{"formula": "Mo(110), with half a layer of O in threefold hollows (2×1)", "case": "surface Mo atom (bonded to H, O and 10 Mo; 1.1 Å below the adsorbate-free surface's top heavy atom) beside intact adsorbed SiH4, coverage 0.89 per nm²", "xc": "PBEsol ΔSCF on r²SCAN+rVV10 geometries", "remark": "its lab check passed, but had no case like this; at best metastable, as a reacted form is lower", "Mo 3d5/2 XPS peak position on a Fermi-referenced binding-energy scale calibrated with one measured line [eV]": 228.00, "Mo 3d5/2 CLS relative to the substrate component [eV]": 0.11}